Relaxed structures from a DFT study of the step SiHCl3(g) → SiHCl2* + Cl* (at the two atoms of one dimer (bare Si and bare Si)) on otherwise Cl-covered Si(001)-2×1

They can include metastable forms, forms that only their symmetry keeps from distorting, and reference structures, such as a clean host or a free molecule. Many lattices were held, and may come from another functional. Learned potentials proposed many of the starting structures, and made any amorphous part.

A slab (17 Cl, 33 H and 113 Si atoms), relaxed in r2SCAN+rVV10 with the first 64 atoms held:
163
Lattice="15.3748 0 0 0 15.3748 0 0 0 22" pbc="T T F"
H 1.922 0.789 4.75
H 5.766 0.789 4.75
H 9.609 0.789 4.75
H 13.453 0.789 4.75
H 1.922 3.055 4.75
H 5.766 3.055 4.75
H 9.609 3.055 4.75
H 13.453 3.055 4.75
H 1.922 4.633 4.75
H 5.766 4.633 4.75
H 9.609 4.633 4.75
H 13.453 4.633 4.75
H 1.922 6.899 4.75
H 5.766 6.899 4.75
H 9.609 6.899 4.75
H 13.453 6.899 4.75
H 1.922 8.476 4.75
H 5.766 8.476 4.75
H 9.609 8.476 4.75
H 13.453 8.476 4.75
H 1.922 10.742 4.75
H 5.766 10.742 4.75
H 9.609 10.742 4.75
H 13.453 10.742 4.75
H 1.922 12.32 4.75
H 5.766 12.32 4.75
H 9.609 12.32 4.75
H 13.453 12.32 4.75
H 1.922 14.586 4.75
H 5.766 14.586 4.75
H 9.609 14.586 4.75
H 13.453 14.586 4.75
Si 1.922 1.922 5.718
Si 5.766 1.922 5.718
Si 9.609 1.922 5.718
Si 13.453 1.922 5.718
Si 1.922 5.766 5.718
Si 5.766 5.766 5.718
Si 9.609 5.766 5.718
Si 13.453 5.766 5.718
Si 1.922 9.609 5.718
Si 5.766 9.609 5.718
Si 9.609 9.609 5.718
Si 13.453 9.609 5.718
Si 1.922 13.453 5.718
Si 5.766 13.453 5.718
Si 9.609 13.453 5.718
Si 13.453 13.453 5.718
Si 0 1.922 7.077
Si 3.844 1.922 7.077
Si 7.687 1.922 7.077
Si 11.531 1.922 7.077
Si 0 5.766 7.077
Si 3.844 5.766 7.077
Si 7.687 5.766 7.077
Si 11.531 5.766 7.077
Si 0 9.609 7.077
Si 3.844 9.609 7.077
Si 7.687 9.609 7.077
Si 11.531 9.609 7.077
Si 0 13.453 7.077
Si 3.844 13.453 7.077
Si 7.687 13.453 7.077
Si 11.531 13.453 7.077
Si 3.873 0 8.434
Si 7.651 0 8.428
Si 11.562 0 8.432
Si 15.346 0 8.431
Si 3.874 3.842 8.429
Si 7.663 3.845 8.434
Si 11.565 3.844 8.433
Si 15.339 3.847 8.438
Si 3.875 7.687 8.433
Si 7.665 7.687 8.437
Si 11.565 7.687 8.436
Si 15.342 7.687 8.438
Si 3.869 11.532 8.43
Si 7.657 11.532 8.43
Si 11.564 11.532 8.432
Si 15.338 11.528 8.438
Si 9.603 0.003 9.701
Si 1.923 3.839 9.708
Si 9.618 3.851 9.715
Si 1.923 7.685 9.713
Si 9.618 7.688 9.722
Si 1.918 11.527 9.713
Si 9.612 11.535 9.705
Si 1.921 15.372 9.713
Si 5.764 0.001 9.867
Si 13.456 -0.001 9.863
Si 5.767 3.837 9.857
Si 13.446 3.854 9.881
Si 5.769 7.686 9.863
Si 13.45 7.688 9.88
Si 5.762 11.538 9.855
Si 13.447 11.52 9.88
Si 1.921 1.919 11.032
Si 9.603 1.921 11.021
Si 1.929 5.759 11.028
Si 9.635 5.767 11.05
Si 1.92 9.606 11.035
Si 9.623 9.621 11.03
Si 1.918 13.449 11.033
Si 9.6 13.459 11.019
Si 5.772 5.754 11.247
Si 5.763 9.619 11.242
Si 5.768 1.923 11.263
Si 13.457 1.92 11.259
Si 13.441 5.777 11.295
Si 13.438 9.598 11.294
Si 5.761 13.454 11.259
Si 13.455 13.453 11.26
Si 0.094 1.92 12.515
Si 3.752 1.919 12.51
Si 7.783 1.926 12.514
Si 11.434 1.915 12.488
Si 7.786 5.746 12.491
Si 0.103 5.759 12.51
Si 3.766 5.755 12.501
Si 0.094 9.599 12.526
Si 3.761 9.616 12.503
Si 7.778 9.628 12.476
Si 0.091 13.447 12.518
Si 3.748 13.451 12.512
Si 7.776 13.458 12.506
Si 11.431 13.465 12.488
Si 11.43 5.789 12.586
Si 11.414 9.596 12.559
Si 8.399 0.001 13.719
Si 10.817 0.003 13.714
Si 0.721 3.84 13.727
Si 3.139 3.841 13.722
Si 8.412 3.842 13.736
Si 10.836 3.819 13.725
Si 0.761 7.672 13.708
Si 3.166 7.685 13.701
Si 8.339 7.692 13.673
Si 0.713 11.524 13.731
Si 3.133 11.529 13.725
Si 8.393 11.535 13.714
Si 10.809 11.559 13.71
Si 0.713 15.371 13.725
Si 3.132 15.373 13.723
Si 10.762 7.702 13.837
Cl 7.384 7.711 15.505
Cl 11.631 3.7 15.617
Cl 7.693 11.526 15.649
Cl 11.516 11.666 15.641
Cl 11.527 15.37 15.643
Cl 3.839 -0.001 15.654
Cl 0.03 3.832 15.663
Cl 3.846 3.844 15.653
Cl 7.702 3.844 15.665
Cl 0.196 7.598 15.679
Cl 3.816 7.685 15.65
Cl 0.005 11.509 15.663
Cl 3.842 11.528 15.655
Cl 0.012 15.371 15.659
Cl 7.698 15.372 15.653
Si 10.882 8.05 16.171
H 9.952 9.167 16.433
Cl 12.7 8.565 16.925
Cl 10.206 6.41 17.177

A slab (17 Cl, 33 H and 113 Si atoms), relaxed in rev-vdW-DF2 with the first 64 atoms held:
163
Lattice="15.3748 0 0 0 15.3748 0 0 0 22" pbc="T T F"
H 1.922 0.789 4.75
H 5.766 0.789 4.75
H 9.609 0.789 4.75
H 13.453 0.789 4.75
H 1.922 3.055 4.75
H 5.766 3.055 4.75
H 9.609 3.055 4.75
H 13.453 3.055 4.75
H 1.922 4.633 4.75
H 5.766 4.633 4.75
H 9.609 4.633 4.75
H 13.453 4.633 4.75
H 1.922 6.899 4.75
H 5.766 6.899 4.75
H 9.609 6.899 4.75
H 13.453 6.899 4.75
H 1.922 8.476 4.75
H 5.766 8.476 4.75
H 9.609 8.476 4.75
H 13.453 8.476 4.75
H 1.922 10.742 4.75
H 5.766 10.742 4.75
H 9.609 10.742 4.75
H 13.453 10.742 4.75
H 1.922 12.32 4.75
H 5.766 12.32 4.75
H 9.609 12.32 4.75
H 13.453 12.32 4.75
H 1.922 14.586 4.75
H 5.766 14.586 4.75
H 9.609 14.586 4.75
H 13.453 14.586 4.75
Si 1.922 1.922 5.718
Si 5.766 1.922 5.718
Si 9.609 1.922 5.718
Si 13.453 1.922 5.718
Si 1.922 5.766 5.718
Si 5.766 5.766 5.718
Si 9.609 5.766 5.718
Si 13.453 5.766 5.718
Si 1.922 9.609 5.718
Si 5.766 9.609 5.718
Si 9.609 9.609 5.718
Si 13.453 9.609 5.718
Si 1.922 13.453 5.718
Si 5.766 13.453 5.718
Si 9.609 13.453 5.718
Si 13.453 13.453 5.718
Si 0 1.922 7.077
Si 3.844 1.922 7.077
Si 7.687 1.922 7.077
Si 11.531 1.922 7.077
Si 0 5.766 7.077
Si 3.844 5.766 7.077
Si 7.687 5.766 7.077
Si 11.531 5.766 7.077
Si 0 9.609 7.077
Si 3.844 9.609 7.077
Si 7.687 9.609 7.077
Si 11.531 9.609 7.077
Si 0 13.453 7.077
Si 3.844 13.453 7.077
Si 7.687 13.453 7.077
Si 11.531 13.453 7.077
Si 3.872 0 8.445
Si 7.651 0 8.439
Si 11.561 0 8.443
Si 15.346 0 8.442
Si 3.874 3.841 8.44
Si 7.664 3.845 8.445
Si 11.565 3.843 8.444
Si 15.339 3.847 8.45
Si 3.874 7.687 8.444
Si 7.666 7.687 8.448
Si 11.565 7.687 8.447
Si 15.343 7.687 8.45
Si 3.868 11.532 8.442
Si 7.658 11.532 8.441
Si 11.565 11.532 8.443
Si 15.338 11.528 8.449
Si 9.602 0.003 9.723
Si 1.923 3.838 9.73
Si 9.618 3.852 9.738
Si 1.923 7.685 9.737
Si 9.619 7.689 9.746
Si 1.917 11.526 9.737
Si 9.613 11.536 9.727
Si 1.921 15.371 9.737
Si 5.764 0.001 9.885
Si 13.456 -0.001 9.881
Si 5.767 3.837 9.875
Si 13.446 3.855 9.9
Si 5.769 7.686 9.881
Si 13.451 7.688 9.899
Si 5.762 11.539 9.873
Si 13.447 11.52 9.9
Si 1.922 1.919 11.067
Si 9.602 1.921 11.054
Si 1.931 5.757 11.062
Si 9.637 5.768 11.085
Si 1.919 9.606 11.073
Si 9.626 9.623 11.065
Si 1.917 13.448 11.07
Si 9.6 13.46 11.053
Si 5.767 1.923 11.29
Si 13.457 1.92 11.286
Si 5.773 5.753 11.273
Si 13.44 5.778 11.323
Si 5.764 9.62 11.268
Si 13.438 9.598 11.323
Si 5.761 13.454 11.287
Si 13.455 13.453 11.287
Si 11.438 1.916 12.528
Si 7.782 5.744 12.531
Si 0.099 5.757 12.55
Si 3.772 5.753 12.544
Si 3.767 9.617 12.546
Si 7.775 9.63 12.515
Si 7.772 13.458 12.549
Si 11.436 13.467 12.529
Si 0.09 1.919 12.557
Si 3.756 1.918 12.553
Si 7.779 1.927 12.555
Si 11.435 5.793 12.63
Si 0.088 9.598 12.57
Si 11.419 9.594 12.603
Si 0.086 13.446 12.561
Si 3.753 13.45 12.555
Si 8.336 7.693 13.717
Si 8.396 0.003 13.771
Si 10.821 0.004 13.766
Si 0.717 3.839 13.778
Si 3.142 3.84 13.775
Si 8.41 3.842 13.787
Si 10.842 3.821 13.776
Si 0.759 7.669 13.758
Si 3.172 7.684 13.751
Si 0.71 11.523 13.784
Si 3.137 11.529 13.779
Si 8.391 11.535 13.766
Si 10.815 11.56 13.759
Si 0.709 15.37 13.778
Si 3.135 15.372 13.776
Si 10.767 7.703 13.895
Cl 7.36 7.713 15.557
Cl 7.688 0.001 15.72
Cl 11.541 0.001 15.709
Cl 11.659 3.7 15.676
Cl 0.014 3.83 15.728
Cl 3.859 3.843 15.72
Cl 7.682 3.843 15.728
Cl 0.186 7.587 15.743
Cl 3.827 7.686 15.716
Cl 3.856 11.528 15.724
Cl 7.683 11.523 15.717
Cl 15.369 11.512 15.731
Cl 11.538 11.667 15.703
Cl 3.852 15.373 15.721
Cl 15.372 15.371 15.725
Si 10.873 8.051 16.243
H 9.937 9.179 16.511
Cl 12.703 8.561 17.015
Cl 10.187 6.393 17.246

A slab (17 Cl, 33 H and 113 Si atoms), relaxed in PBEsol with the first 64 atoms held:
163
Lattice="15.3748 0 0 0 15.3748 0 0 0 22" pbc="T T F"
H 1.922 0.789 4.75
H 5.766 0.789 4.75
H 9.609 0.789 4.75
H 13.453 0.789 4.75
H 1.922 3.055 4.75
H 5.766 3.055 4.75
H 9.609 3.055 4.75
H 13.453 3.055 4.75
H 1.922 4.633 4.75
H 5.766 4.633 4.75
H 9.609 4.633 4.75
H 13.453 4.633 4.75
H 1.922 6.899 4.75
H 5.766 6.899 4.75
H 9.609 6.899 4.75
H 13.453 6.899 4.75
H 1.922 8.476 4.75
H 5.766 8.476 4.75
H 9.609 8.476 4.75
H 13.453 8.476 4.75
H 1.922 10.742 4.75
H 5.766 10.742 4.75
H 9.609 10.742 4.75
H 13.453 10.742 4.75
H 1.922 12.32 4.75
H 5.766 12.32 4.75
H 9.609 12.32 4.75
H 13.453 12.32 4.75
H 1.922 14.586 4.75
H 5.766 14.586 4.75
H 9.609 14.586 4.75
H 13.453 14.586 4.75
Si 1.922 1.922 5.718
Si 5.766 1.922 5.718
Si 9.609 1.922 5.718
Si 13.453 1.922 5.718
Si 1.922 5.766 5.718
Si 5.766 5.766 5.718
Si 9.609 5.766 5.718
Si 13.453 5.766 5.718
Si 1.922 9.609 5.718
Si 5.766 9.609 5.718
Si 9.609 9.609 5.718
Si 13.453 9.609 5.718
Si 1.922 13.453 5.718
Si 5.766 13.453 5.718
Si 9.609 13.453 5.718
Si 13.453 13.453 5.718
Si 0 1.922 7.077
Si 3.844 1.922 7.077
Si 7.687 1.922 7.077
Si 11.531 1.922 7.077
Si 0 5.766 7.077
Si 3.844 5.766 7.077
Si 7.687 5.766 7.077
Si 11.531 5.766 7.077
Si 0 9.609 7.077
Si 3.844 9.609 7.077
Si 7.687 9.609 7.077
Si 11.531 9.609 7.077
Si 0 13.453 7.077
Si 3.844 13.453 7.077
Si 7.687 13.453 7.077
Si 11.531 13.453 7.077
Si 3.875 0 8.433
Si 7.65 0 8.428
Si 11.563 0 8.432
Si 15.344 0 8.43
Si 3.875 3.842 8.429
Si 7.662 3.845 8.433
Si 11.566 3.843 8.433
Si 15.337 3.847 8.438
Si 3.876 7.687 8.432
Si 7.663 7.687 8.436
Si 11.566 7.687 8.435
Si 15.34 7.687 8.437
Si 3.87 11.532 8.43
Si 7.656 11.532 8.429
Si 11.566 11.532 8.432
Si 15.337 11.528 8.437
Si 9.603 0.002 9.701
Si 1.922 3.84 9.708
Si 9.617 3.85 9.715
Si 1.922 7.685 9.712
Si 9.617 7.687 9.721
Si 1.918 11.527 9.712
Si 9.612 11.535 9.705
Si 1.921 15.372 9.712
Si 5.764 0.002 9.865
Si 13.456 -0.001 9.862
Si 5.767 3.837 9.856
Si 13.446 3.855 9.88
Si 5.769 7.685 9.861
Si 13.45 7.687 9.878
Si 5.763 11.538 9.854
Si 13.447 11.519 9.879
Si 1.922 1.92 11.034
Si 9.603 1.92 11.025
Si 1.928 5.759 11.031
Si 1.919 9.606 11.038
Si 9.623 9.62 11.031
Si 1.919 13.45 11.035
Si 9.602 13.459 11.024
Si 9.636 5.767 11.053
Si 5.773 5.755 11.244
Si 5.764 9.618 11.237
Si 5.768 1.923 11.259
Si 13.457 1.92 11.254
Si 13.439 5.778 11.292
Si 13.437 9.598 11.29
Si 5.762 13.454 11.255
Si 13.456 13.452 11.256
Si 0.091 1.92 12.513
Si 3.755 1.919 12.508
Si 7.78 1.925 12.512
Si 11.439 1.915 12.487
Si 7.783 5.746 12.492
Si 0.098 5.76 12.509
Si 3.768 5.755 12.499
Si 0.09 9.6 12.525
Si 3.764 9.617 12.5
Si 7.775 9.626 12.474
Si 0.089 13.448 12.515
Si 3.752 13.452 12.509
Si 7.773 13.457 12.505
Si 11.437 13.464 12.49
Si 11.432 5.79 12.584
Si 11.417 9.591 12.555
Si 8.401 0.001 13.715
Si 10.814 0.002 13.711
Si 0.722 3.84 13.721
Si 3.136 3.842 13.717
Si 8.414 3.84 13.73
Si 10.832 3.819 13.721
Si 0.763 7.673 13.705
Si 3.165 7.685 13.695
Si 8.349 7.693 13.672
Si 0.717 11.525 13.724
Si 3.132 11.53 13.719
Si 8.396 11.533 13.708
Si 10.807 11.553 13.703
Si 0.716 15.372 13.72
Si 3.13 15.373 13.718
Si 10.765 7.7 13.834
Cl 7.422 7.717 15.523
Cl 11.603 3.706 15.628
Cl 3.82 7.686 15.649
Cl 11.493 11.637 15.649
Cl 0.042 3.831 15.667
Cl 3.83 3.844 15.658
Cl 7.714 3.84 15.669
Cl 0.201 7.606 15.684
Cl 0.031 11.521 15.668
Cl 3.825 11.529 15.66
Cl 7.713 11.521 15.655
Cl 0.031 15.37 15.665
Cl 3.822 15.373 15.66
Cl 7.713 15.372 15.659
Cl 11.509 15.372 15.652
Si 10.88 8.055 16.175
H 9.943 9.188 16.436
Cl 12.707 8.566 16.929
Cl 10.211 6.414 17.198
